DFT results

[r2SCAN] Cl at the Σ27 (115)[1-10] symmetric tilt grain boundary in fcc Cu, substituting for Cu 0.3 Å from the boundary plane, one solute atom per 1.00 nm² (remark: this method missed its lab check): solute binding energy relative to a substitutional site in bulk Cu, negative if bound = -0.40 eV